Task: estimate the HISS result for V_O with added S near the a-HfO2/a-In2O3 interface (at a depth of 6.5 Å in amorphous In2O3 from interface 1) (remark: one site in one model; the same calculation in HSE06 missed its lab check).
Answer: thermodynamic transition level ε(+2/0) relative to the valence band maximum of amorphous In2O3 1.96 eV